Relaxed structures from a DFT study of these cases:
- C on O's site with added H near the interface of amorphous Al2O3 on amorphous InGa3Zn2O8
- C on O's site near the interface of amorphous Al2O3 on amorphous InGa3Zn2O8

They can include metastable forms and reference structures, such as a clean host or a free molecule. Learned potentials proposed many of the starting structures, and made any amorphous part.

A periodic cell (Al52CGa30HIn10O157Zn20, charge +7), relaxed in HSE06:
271
Lattice="11 0 0 0 11 0 0 0 25.3497" pbc="T T T"
Ga 8.227 3.851 0.237
O 7.778 9.385 0.205
O 0.238 9.875 0.292
In 2.464 3.849 0.408
O 5.423 7.129 0.369
Zn 7.174 0.248 0.534
Zn 3.566 0.697 0.713
Ga 5.485 5.228 0.9
Ga 3.399 7.267 0.929
Ga 9.51 9.109 0.897
O 3.629 5.412 1.132
O 8.803 5.459 1.06
O 5.859 3.237 1.218
In 10.868 6.164 1.186
O 1.485 7.671 1.151
O 2.977 2.318 1.736
O 8.92 2.879 1.682
Zn 10.86 2.86 1.691
O 0.326 0.994 1.763
Zn 1.446 9.577 1.854
O 3.189 10.297 1.967
O 8.987 10.458 2.185
O 6.265 0.399 2.254
O 9.799 7.749 2.272
O 0.541 4.496 2.428
Ga 6.173 2.154 2.643
Zn 8.181 6.478 2.63
O 5.98 5.574 2.711
O 3.951 7.847 2.697
O 7.141 8.08 2.905
Ga 10.302 0.301 3.105
Zn 8.635 3.898 3.236
Ga 5.596 7.306 3.352
Ga 2.918 1.992 3.492
Ga 3.924 9.886 3.544
In 7.305 10.041 3.454
O 0.368 9.746 3.579
Zn 4.762 4.6 3.819
O 4.729 2.561 3.891
O 0.919 6.807 3.941
Ga 10.58 8.031 3.903
O 7.391 2.533 3.996
Ga 1.133 4.907 4.091
Zn 2.807 7.121 4.204
O 8.69 5.44 4.296
O 2.96 0.402 4.452
O 10.214 1.576 4.466
O 3.044 5.181 4.487
O 5.479 9.788 4.494
O 1.799 2.861 4.668
O 3.099 8.849 5.043
Zn 1.546 9.957 5.039
O 8.56 10.702 4.995
Ga 8.444 1.594 5.238
O 5.289 7.191 5.188
Ga 5.626 2.553 5.559
O 5.964 4.34 5.591
O 9.964 8.112 5.621
Zn 0.604 1.656 5.771
O 0.611 4.914 5.894
Ga 4.762 8.797 6.016
O 6.743 1.25 6.136
In 7.907 5.123 6.192
Zn 3.198 0.627 6.42
In 2.526 3.965 6.374
O 8.754 3.007 6.536
Zn 4.966 5.831 6.467
Zn 10.9 6.654 6.606
In 9.07 9.611 6.68
O 1.31 10.795 6.744
O 4.138 2.344 6.807
Zn 10.434 3.94 7.122
O 4.63 10.476 7.071
O 1.383 7.645 7.315
O 7.106 9.245 7.266
O 1.126 2.65 7.401
Ga 6.435 10.953 7.377
O 3.549 5.223 7.534
O 9.453 5.635 7.585
O 6.532 5.961 7.691
O 4.432 8.101 7.825
Ga 1.17 9.322 7.941
O 8.929 0.338 8.026
Zn 2.838 6.853 8.301
In 8.278 2.286 8.534
O 10.333 9.228 8.512
Ga 4.603 2.027 8.637
O 6.331 1.278 8.746
In 6.378 7.872 8.779
Ga 4.104 9.838 8.853
O 10.099 3.319 9.142
Ga 5.934 4.908 9.149
O 3.559 0.699 9.226
Ga 0.742 2.444 9.194
O 2.359 9.366 9.327
O 7.47 3.976 9.404
O 4.636 3.614 9.512
Ga 9.851 10.872 9.624
O 0.468 0.724 9.775
In 9.143 5.154 9.83
O 8.137 7.316 9.832
O 5.723 9.697 9.787
Ga 9.787 8.086 9.906
O 2.654 5.974 10.067
O 5.491 6.39 10.13
O 10.686 6.561 10.26
Zn 2.161 0.061 10.453
Zn 6.596 0.336 10.506
O 1.738 3.152 10.537
Ga 3.175 4.239 10.459
O 8.636 1.062 10.585
O 9.87 9.529 11.065
H 0.389 3.201 11.538
In 1.269 6.455 11.512
Ga 4.381 6.608 11.615
Zn 7.474 6.889 11.678
O 8.406 5.215 11.946
O 5.801 1.165 12.032
Ga 9.512 1.731 12.033
O 3.043 10.389 12.017
O 10.568 3.268 12.11
O 3.87 4.845 12.072
O 2.894 7.509 12.272
O 5.773 7.397 12.519
O 10.93 0.573 12.595
Zn 4.744 10.718 12.667
Ga 9.822 9.173 12.928
O 8.273 8.214 13.005
Ga 2.288 9.079 13.021
O 0.512 5.558 13.235
O 0.52 8.26 13.157
C 0.805 0.832 13.494
O 8.415 1.476 13.512
Ga 6.564 1.926 13.484
O 6.471 3.735 13.531
Al 8.001 4.665 13.558
Zn 4.529 4.201 13.697
Al 0.016 3.954 13.789
Ga 6.617 8.388 13.797
O 1.019 2.026 13.911
O 6.094 10.151 13.976
O 1.418 10.845 13.984
Al 0.585 6.902 14.403
O 9.387 3.92 14.499
O 9.742 10.014 14.597
O 7.508 5.906 14.731
O 3.134 9.116 14.722
Ga 9.221 0.714 15.035
O 4.278 5.793 15.031
O 5.604 1.541 15.113
O 3.45 3.425 15.237
O 2.085 6.683 15.233
O 5.728 7.716 15.319
O 0.956 4.062 15.378
Al 3.736 7.523 15.359
O 10.261 7.186 15.491
Al 6.157 10.923 15.569
Al 2.603 4.987 15.701
Al 5.936 5.864 15.678
Al 2.148 10.319 15.664
Al 1.311 2.346 15.823
O 10.428 1.843 15.941
Al 8.64 6.553 15.99
O 7.825 0.226 16.13
O 2.377 1 16.076
Al 10.003 8.921 16.093
Al 4.774 2.75 16.205
O 8.283 8.334 16.207
O 0.668 9.548 16.252
Al 9.566 3.422 16.387
O 5.826 4.194 16.462
O 5.529 9.777 16.707
O 8.901 5.033 16.88
Al 6.646 8.324 16.857
O 7.976 2.713 17.002
O 6.834 6.422 17.183
O 3.917 7.638 17.17
Al 7.287 4.299 17.433
O 2.824 10.12 17.43
O 2.546 5.168 17.487
Al 7.859 1.107 17.7
O 4.336 1.98 17.709
O 1.51 2.577 17.712
Al 4.26 9.258 17.806
Al 2.695 1.065 17.954
Al 1.107 9.527 18.007
O 10.269 3.403 18.141
Al 2.802 6.764 18.255
O 10.239 9.048 18.26
Al 1.249 4.269 18.411
O 1.431 7.843 18.364
O 6.453 0.497 18.484
O 9.382 0.747 18.493
O 0.951 0.235 18.565
Al 10.898 1.771 18.557
O 0.153 5.636 18.578
O 6.832 8.499 18.592
Al 9.496 4.955 18.986
Al 7.279 6.78 18.99
O 9.023 6.761 19.007
Al 10.76 7.333 19.027
O 7.544 4.667 19.116
Al 5.114 1.45 19.318
Al 9.486 10.219 19.426
O 4.607 9.341 19.496
O 3.385 0.81 19.657
Al 6.372 9.908 19.718
O 3.537 6.651 19.844
O 1.94 4.196 20.097
O 6.032 6.313 20.13
O 0.485 1.91 20.24
O 6.012 2.768 20.207
O 8.025 10.191 20.317
Al 1.007 0.17 20.493
O 2.01 9.68 20.463
Al 6.192 4.552 20.556
O 5.627 0.334 20.749
O 9.841 4.664 20.703
O 0.139 7.405 20.745
Al 3.727 10.293 20.798
O 10.48 10.335 20.817
Al 2.985 5.399 20.925
Al 5 7.526 20.963
Al 1.321 2.998 21.281
O 6.299 8.759 21.301
O 4.416 4.484 21.45
Al 1.676 8.141 21.523
Al 6.661 1.649 21.561
Al 0.085 5.765 21.625
O 3.599 8.455 21.799
O 8.302 2.355 21.958
O 7.207 4.832 22.039
O 1.866 6.276 21.961
Al 7.67 9.638 21.969
Al 8.88 4.189 22.141
O 1.04 0.399 22.276
O 2.682 2.41 22.275
O 0.497 4.006 22.427
Al 10.645 10.202 22.631
O 3.866 10.93 22.555
Al 4.167 3.246 22.672
O 7.141 0.152 22.84
O 5.111 6.72 22.76
O 9.133 9.05 22.755
O 5.611 2.258 22.891
O 9.783 5.927 22.851
O 0.833 8.834 23.029
Al 2.465 0.819 23.1
Al 6.526 5.829 23.333
Al 4.199 8.102 23.433
Al 9.26 7.439 23.542
Al 5.404 10.964 23.469
Al 8.674 1.653 23.558
O 10.024 0.531 23.923
O 9.287 3.563 23.934
O 7.546 7.154 23.935
O 5.457 9.241 24.018
Al 0.041 3.949 24.093
O 4.059 3.429 24.43
O 2.908 8.032 24.598
O 6.534 4.626 24.709
O 2.122 0.54 24.76
Al 5.724 2.614 24.787
Al 1.059 8.377 24.762
O 7.529 1.998 24.892
O 5.22 0.831 25.018
O 0.909 5.14 25.035
O 10.27 7.697 24.978
Al 6.584 8.243 24.979
O 0.57 2.602 25.112
Al 0.412 0.739 25.274

A periodic cell (Al52Ga30In10O158Zn20), relaxed in r2SCAN:
270
Lattice="11 0 0 0 11 0 0 0 25.3497" pbc="T T T"
Ga 8.257 3.809 0.22
O 7.829 9.349 0.156
O 5.458 7.045 0.337
O 0.279 9.82 0.252
In 2.468 3.793 0.377
Zn 7.391 0.255 0.683
Zn 3.595 0.654 0.741
Ga 5.492 5.159 0.934
Ga 9.545 9.072 0.883
O 8.82 5.429 1.04
Ga 3.405 7.226 0.951
O 3.631 5.359 1.086
O 5.836 3.192 1.197
O 1.491 7.627 1.164
In 10.904 6.125 1.298
O 8.974 2.83 1.632
O 3.006 2.284 1.709
Zn 10.915 2.78 1.74
O 3.293 10.046 1.725
O 0.337 0.909 1.753
Zn 1.451 9.588 1.873
O 8.965 10.512 2.092
O 6.263 0.415 2.275
O 9.797 7.768 2.277
O 0.591 4.418 2.448
Zn 8.162 6.474 2.605
Ga 6.116 2.178 2.693
O 6.004 5.548 2.717
O 3.93 7.716 2.688
O 7.109 8.094 2.754
Ga 10.266 0.293 3.155
Zn 8.716 3.892 3.192
Ga 5.601 7.316 3.368
Ga 3.919 9.886 3.423
Ga 2.931 2.048 3.501
In 7.32 10.025 3.483
O 0.377 9.753 3.563
O 4.714 2.646 3.93
O 7.403 2.631 3.933
O 0.843 6.721 3.888
Ga 10.575 8.047 3.944
Zn 4.811 4.743 4.01
O 2.97 0.364 4.146
Ga 1.13 4.805 4.162
O 8.71 5.464 4.213
Zn 2.733 7.1 4.23
O 10.205 1.732 4.37
O 5.471 9.665 4.392
O 3.017 5.191 4.593
O 1.781 2.877 4.666
O 3.04 8.861 4.902
O 8.66 10.778 4.904
Zn 1.65 10.178 4.995
Ga 8.418 1.676 5.19
O 5.241 7.106 5.156
O 9.822 8.171 5.583
Ga 5.543 2.607 5.653
O 5.882 4.411 5.705
Zn 0.512 1.722 5.816
O 6.683 1.234 6.003
O 0.629 4.862 5.976
Ga 4.636 8.834 5.957
In 7.858 5.242 6.145
O 8.686 3.064 6.49
In 2.548 3.959 6.479
Zn 10.847 6.735 6.585
O 1.163 10.849 6.697
Zn 4.944 5.965 6.768
In 9.088 9.753 6.754
O 4.166 2.44 6.938
O 4.398 10.515 6.906
O 1.401 7.738 7.028
Ga 6.108 0.008 7.25
Zn 10.319 4.087 7.16
Zn 2.882 0.735 7.294
O 9.412 5.79 7.417
O 7.096 9.473 7.372
O 1.412 2.397 7.453
O 4.599 7.879 7.565
O 3.395 5.258 7.814
O 6.621 5.989 7.813
Ga 1.096 9.35 7.831
O 9.385 0.497 8.018
Zn 2.85 7.314 8.222
In 8.353 2.257 8.489
O 10.362 9.189 8.504
O 6.319 1.27 8.684
Ga 4.708 2.221 8.768
In 6.293 8.065 8.816
O 10.221 3.354 8.978
O 2.381 9.306 9.101
O 3.406 1.041 9.282
Ga 0.889 2.593 9.253
Ga 6.336 5.019 9.374
O 4.907 3.808 9.613
O 7.719 3.896 9.599
Ga 10.02 10.974 9.746
Ga 3.326 4.8 9.78
O 8.073 7.796 9.876
Ga 9.851 8.08 9.945
Ga 3.634 10.292 9.938
O 2.994 6.655 10.003
O 1.791 3.894 10.12
O 5.432 9.754 10.096
O 0.553 1.009 10.186
O 5.709 6.488 10.298
O 10.711 6.5 10.3
Zn 6.657 0.366 10.449
In 9.443 4.803 10.433
O 8.535 1.076 10.484
O 10.114 9.592 11.042
In 1.517 6.324 11.437
Ga 4.402 6.823 11.64
Zn 7.425 7.17 11.604
Zn 1.693 0.876 11.703
O 3.526 5.137 11.838
O 3.063 10.396 11.755
O 10.188 3.389 11.921
O 7.944 5.311 11.927
O 5.601 0.837 11.977
Ga 9.066 1.924 12.068
Zn 5.296 9.895 12.356
O 2.923 7.592 12.5
O 5.727 7.913 12.509
Ga 9.87 9.473 12.943
O 9.612 0.498 13.037
O 0.286 5.843 13.023
O 8.475 8.186 12.963
Ga 2.295 9.24 13.035
O 7.749 2.638 13.163
Al 7.232 4.38 13.213
O 0.55 8.483 13.202
Ga 5.978 1.966 13.323
O 5.528 3.769 13.338
Al 10.928 4.158 13.347
Zn 3.561 4.153 13.475
O 1.683 1.198 13.591
O 1.511 3.568 13.737
O 1.375 10.789 13.937
O 6.421 10.071 13.994
Ga 7.033 8.332 14.109
Al 0.58 7.059 14.275
O 7.338 5.5 14.638
O 9.752 4.331 14.661
O 3.152 9.126 14.777
O 9.74 9.819 14.79
Ga 9.51 0.609 14.902
O 5.481 1.419 15.076
O 4.111 5.673 15.121
Al 1.521 2.413 15.181
O 1.966 6.634 15.25
O 5.671 7.527 15.25
Al 8.989 5.808 15.347
Al 3.671 7.457 15.298
O 3.268 3.311 15.418
O 10.226 7.074 15.39
Al 6.298 10.884 15.519
O 10.601 1.921 15.566
Al 2.053 10.331 15.625
Al 5.811 5.68 15.667
Al 2.477 4.958 15.876
O 8.079 8.238 15.91
O 7.953 0.331 15.986
O 2.179 1.026 16.125
Al 9.888 8.706 16.131
Al 4.725 2.654 16.163
O 0.918 3.984 16.273
O 0.676 9.37 16.253
Al 9.993 3.469 16.37
O 5.839 4.004 16.436
O 5.604 9.706 16.645
Al 6.584 8.095 16.797
O 8.178 2.716 16.933
O 8.967 5.022 16.927
O 3.884 7.659 17.147
O 6.63 6.24 17.237
Al 7.364 4.228 17.336
O 2.806 10.151 17.428
Al 7.99 1.118 17.581
O 2.691 5.178 17.645
O 4.378 1.847 17.674
Al 4.27 9.291 17.699
Al 2.701 1.056 17.945
Al 1.109 9.445 17.954
O 10.322 3.298 18.235
Al 1.229 4.174 18.21
O 10.16 8.898 18.199
O 1.627 2.417 18.259
Al 2.864 6.782 18.313
O 6.583 0.465 18.411
O 9.449 0.698 18.478
O 0.147 5.584 18.527
O 1.453 7.815 18.463
O 6.912 8.393 18.52
O 0.866 0.035 18.716
Al 0 1.712 18.712
Al 7.29 6.654 18.923
Al 9.52 4.864 18.968
Al 10.753 7.234 19.044
O 7.563 4.538 19.079
Al 5.181 1.349 19.244
O 9.017 6.656 19.165
O 4.666 9.302 19.406
Al 9.558 10.16 19.383
Al 6.45 9.813 19.607
O 3.462 0.716 19.66
O 3.584 6.652 19.917
O 6.073 6.221 20.128
O 6.027 2.674 20.191
O 1.832 4.254 20.16
O 8.081 10.102 20.275
O 0.393 1.743 20.462
Al 6.246 4.46 20.492
Al 1.014 0.021 20.571
O 2.1 9.6 20.569
O 5.707 0.228 20.687
O 9.89 4.545 20.708
O 0.218 7.282 20.758
Al 3.817 10.239 20.765
Al 2.997 5.341 20.923
O 10.494 10.154 20.853
Al 5.047 7.426 20.969
Al 1.33 2.952 21.251
O 6.347 8.662 21.262
O 4.431 4.398 21.403
Al 6.673 1.557 21.526
Al 0.171 5.642 21.613
Al 1.749 8.047 21.552
O 3.697 8.385 21.837
O 8.32 2.253 21.935
Al 7.705 9.553 21.919
O 7.243 4.738 22.015
O 1.95 6.219 22.044
Al 8.908 4.081 22.112
O 2.702 2.302 22.225
O 1.073 0.206 22.368
O 0.565 3.935 22.474
Al 4.185 3.158 22.62
O 3.949 10.878 22.555
Al 10.659 10.064 22.664
O 7.172 0.067 22.826
O 5.163 6.607 22.766
O 9.134 8.948 22.768
O 5.657 2.211 22.864
O 9.849 5.836 22.854
O 0.836 8.686 23.049
Al 2.514 0.73 23.095
Al 6.577 5.726 23.328
Al 8.659 1.539 23.54
Al 4.257 7.981 23.462
Al 5.453 10.862 23.524
Al 9.307 7.338 23.551
O 10.016 0.444 23.93
O 9.288 3.49 23.904
O 7.591 7.051 23.948
O 5.505 9.141 24.031
Al 0.029 3.926 24.111
O 4.067 3.372 24.377
O 2.933 7.936 24.593
O 6.568 4.533 24.696
O 2.159 0.54 24.767
Al 5.733 2.549 24.776
Al 1.082 8.276 24.782
O 7.546 1.914 24.891
O 5.218 0.79 25.009
O 10.288 7.624 24.996
Al 6.644 8.165 25.004
O 0.558 2.557 25.109
O 0.892 5.115 25.064
Al 0.435 0.692 25.261

A periodic cell (Al52Ga30In10O158Zn20), relaxed in r2SCAN:
270
Lattice="11 0 0 0 11 0 0 0 25.3497" pbc="T T T"
O 7.873 9.359 0.147
Ga 8.274 3.791 0.233
O 5.489 7.043 0.331
O 0.321 9.805 0.324
In 2.494 3.768 0.412
Zn 7.48 0.26 0.674
Zn 3.63 0.595 0.772
Ga 5.526 5.152 0.909
Ga 9.573 9.059 0.89
O 8.822 5.423 0.999
Ga 3.422 7.196 0.959
O 3.668 5.342 1.08
O 5.88 3.183 1.198
In 10.896 6.097 1.214
O 1.511 7.599 1.162
O 3.028 2.247 1.73
O 8.977 2.812 1.654
O 0.367 0.883 1.827
Zn 10.917 2.745 1.799
Zn 1.447 9.48 2.003
O 3.221 10.158 1.962
O 9.022 10.464 2.135
O 6.302 0.396 2.218
O 9.793 7.703 2.231
O 0.584 4.43 2.411
Zn 8.152 6.404 2.607
Ga 6.153 2.144 2.68
O 6.045 5.535 2.694
O 3.962 7.722 2.678
O 7.129 8.087 2.727
Ga 10.328 0.202 3.237
Zn 8.725 3.8 3.26
Ga 5.627 7.295 3.328
Ga 2.945 2.054 3.519
In 7.301 10.016 3.457
Ga 3.849 9.961 3.648
O 0.398 9.65 3.732
O 4.752 2.616 3.908
O 0.931 6.788 3.869
Ga 10.512 7.939 3.907
O 7.421 2.519 3.968
Zn 4.857 4.679 3.967
Ga 1.136 4.872 4.104
O 8.702 5.397 4.22
Zn 2.844 7.091 4.221
O 3.031 0.467 4.422
O 10.196 1.648 4.421
O 3.051 5.171 4.425
O 5.485 9.807 4.487
O 1.746 2.892 4.627
O 8.643 10.691 4.922
O 3.177 8.824 5.043
O 5.451 7.145 5.149
Ga 8.416 1.582 5.263
O 9.652 7.922 5.5
Zn 1.375 9.297 5.522
Ga 5.563 2.557 5.648
O 5.927 4.349 5.669
Zn 0.608 1.589 5.762
O 0.573 4.959 5.883
O 6.657 1.173 6.073
Ga 4.954 8.808 6.062
In 7.892 5.196 6.189
Zn 3.169 0.532 6.364
In 2.467 3.973 6.407
O 8.716 2.982 6.543
Zn 4.923 5.962 6.629
In 8.879 9.475 6.641
Zn 10.825 6.708 6.659
O 1.282 10.887 6.678
O 4.025 2.358 6.798
O 1.143 8.078 7.081
O 6.81 9.196 7.069
Zn 10.424 3.963 7.197
O 4.514 10.511 7.298
O 1.092 2.65 7.402
O 3.311 5.443 7.424
Ga 6.389 0.001 7.502
O 9.447 5.649 7.512
O 4.432 7.895 7.616
O 6.531 5.936 7.776
O 8.433 0.197 8.06
Zn 2.629 7.164 8.162
Ga 0.948 9.781 8.23
O 10.095 9.198 8.444
In 8.198 2.33 8.531
O 6.154 1.45 8.743
Ga 4.422 2.141 8.658
In 6.146 7.949 8.82
O 10.131 3.191 9.122
Ga 0.75 2.222 9.194
O 2.348 9.117 9.228
Ga 3.857 10.15 9.194
O 0.298 0.424 9.345
Ga 6.014 4.954 9.284
O 4.539 3.781 9.45
O 3.353 0.919 9.464
O 7.506 3.968 9.617
O 2.18 5.945 9.746
Ga 9.557 10.833 9.652
Ga 9.566 8.046 9.838
O 7.842 7.585 9.901
O 5.573 9.83 9.867
O 5.295 6.429 10.137
Ga 2.989 4.412 10.307
O 10.437 6.529 10.257
In 9.328 4.736 10.413
Zn 6.483 0.525 10.495
O 8.43 1.149 10.529
O 1.927 2.876 10.491
O 9.772 9.51 11.002
In 1.198 6.838 11.302
Zn 2.591 1.251 11.48
Ga 4.398 6.717 11.72
Zn 7.504 6.993 11.703
O 3.259 10.445 11.824
O 10.209 3.374 11.928
O 5.506 1.199 12.008
O 3.604 5.038 11.957
Ga 9.132 1.901 12.097
O 8.115 5.235 12.076
O 2.898 7.71 12.145
O 5.774 7.621 12.507
Zn 4.989 10.376 12.549
O 0.273 5.921 12.934
Ga 2.309 9.343 12.944
Ga 9.776 9.466 12.936
O 9.62 0.417 13.01
O 8.4 8.168 13.079
O 0.559 8.511 13.053
Al 10.881 4.256 13.327
Ga 6.112 2.163 13.407
O 7.931 2.555 13.357
O 1.776 1.268 13.47
O 5.855 3.955 13.571
Al 7.742 4.396 13.576
Zn 3.895 4.274 13.655
O 1.439 3.715 13.833
Ga 6.77 8.31 13.908
O 6.289 10.108 13.925
O 1.458 10.877 13.877
Al 0.619 7.088 14.196
O 9.548 4.446 14.555
O 3.175 9.135 14.696
O 7.39 5.701 14.772
O 9.743 9.803 14.822
Ga 9.539 0.617 14.871
O 5.496 1.475 15.091
Al 1.505 2.41 15.06
O 4.173 5.749 15.114
O 2.029 6.675 15.129
Al 3.684 7.502 15.33
O 5.723 7.619 15.304
O 3.303 3.374 15.383
O 10.422 7.129 15.433
O 10.589 1.994 15.474
Al 6.304 10.934 15.486
Al 8.904 6.234 15.585
Al 2.115 10.404 15.569
Al 5.849 5.725 15.701
Al 2.39 4.979 15.793
O 7.962 0.35 15.946
O 2.195 1.096 16.088
O 8.321 7.983 16.149
Al 4.741 2.713 16.185
Al 10.036 8.74 16.186
O 0.762 9.454 16.246
Al 9.975 3.566 16.312
O 0.842 4.082 16.268
O 5.856 4.055 16.485
O 5.7 9.742 16.64
Al 6.703 8.131 16.817
O 8.197 2.771 16.889
O 9.002 5.096 16.957
O 3.892 7.716 17.142
O 6.616 6.285 17.298
Al 7.396 4.282 17.356
O 2.894 10.222 17.38
Al 8.02 1.166 17.543
O 2.674 5.236 17.568
O 4.389 1.899 17.68
Al 4.341 9.337 17.685
Al 2.711 1.112 17.933
Al 1.203 9.507 17.95
O 1.644 2.487 18.221
O 10.325 3.347 18.219
Al 1.218 4.232 18.167
O 10.241 8.959 18.205
Al 2.891 6.806 18.303
O 6.619 0.535 18.404
O 9.491 0.728 18.432
O 1.501 7.867 18.462
O 6.947 8.45 18.545
O 0.177 5.645 18.551
O 0.951 0.105 18.689
Al 0.028 1.772 18.688
Al 9.55 4.915 18.972
Al 7.321 6.707 18.961
O 7.602 4.574 19.098
Al 10.794 7.293 19.066
Al 5.209 1.405 19.242
O 9.049 6.716 19.195
O 4.694 9.363 19.395
Al 9.585 10.207 19.373
Al 6.477 9.864 19.618
O 3.481 0.782 19.663
O 3.624 6.665 19.903
O 6.061 2.711 20.204
O 1.867 4.287 20.161
O 6.116 6.255 20.165
O 8.113 10.156 20.279
O 0.425 1.784 20.437
Al 6.29 4.49 20.509
Al 1.059 0.07 20.556
O 2.145 9.645 20.569
O 5.727 0.271 20.679
O 9.931 4.574 20.703
Al 3.854 10.309 20.749
O 0.263 7.328 20.776
O 10.538 10.197 20.831
Al 3.03 5.367 20.925
Al 5.077 7.449 20.994
Al 1.367 2.978 21.243
O 6.367 8.706 21.264
O 4.463 4.427 21.42
Al 6.708 1.586 21.538
Al 0.208 5.666 21.612
Al 1.795 8.083 21.565
O 8.362 2.269 21.944
O 3.715 8.384 21.854
Al 7.737 9.583 21.918
O 7.287 4.752 22.027
Al 8.963 4.115 22.12
O 1.981 6.239 22.051
O 2.728 2.326 22.241
O 1.097 0.257 22.357
O 0.576 3.932 22.473
Al 4.211 3.182 22.634
O 3.975 10.897 22.55
O 9.175 8.971 22.746
Al 10.698 10.099 22.651
O 7.186 0.08 22.823
O 9.863 5.855 22.835
O 5.201 6.628 22.779
O 5.685 2.235 22.872
Al 2.541 0.746 23.111
O 0.888 8.739 23.063
Al 6.614 5.74 23.335
Al 9.334 7.359 23.529
Al 4.286 7.992 23.48
Al 5.476 10.869 23.525
Al 8.72 1.57 23.551
O 9.334 3.481 23.92
O 7.624 7.073 23.946
O 10.054 0.439 23.956
O 5.53 9.153 24.047
Al 0.084 3.866 24.121
O 4.087 3.371 24.395
O 2.97 7.967 24.622
O 6.589 4.534 24.69
O 2.194 0.497 24.784
Al 5.751 2.541 24.779
Al 1.119 8.309 24.796
O 7.577 1.913 24.888
O 5.216 0.794 25.005
O 0.94 5.082 25.037
O 10.328 7.636 24.968
Al 6.676 8.174 25.012
O 0.594 2.519 25.154
Al 0.483 0.66 25.329
